Cd2Hg3Se5 (R3m, no. 160) / PBEsol0 / calculated energy band gap 0.67 eV